First-principles data

[HSE] La2AgIr3Ge4 (C222), neutral lanthanum self-interstitial, 30 atoms per supercell: density of states within about 0.4 eV of the Fermi level = 0.432 states/eV per atom
[GGA-PBEsol] La4YCu5 (P4/mmm), (110) face, 5.0-Å-thick slab: surface energy = 0.90 J/m2
[GGA-PBEsol] Sn5Si6Ge (P1): formation energy = 0.18 eV/atom
[PBEsol+DMFT] B2 cobalt monosilicide, magnesium incorporated on the cobalt sublattice, 1 out of 16: largest lasting moment of a d shell in the paramagnet = 0.264 μB, largest instantaneous moment of a d shell = 1.319 μB